Compound; Case; Theory; Remark; C_Q (e²qQ/h) of ¹¹⁵In [MHz]
InGaZnO₄ (amorphous, quench rate = 3 K/ps); In atom (bonded to 6 O at 2.05 to 2.43 Å) (the lower in coupling of 2 such), defect-free, quenched sample 4; HSE06 on r²SCAN geometries; "such values missed their lab check, which had only other elements; a learned potential made the glass; the sign means little, as η is near 1"; -345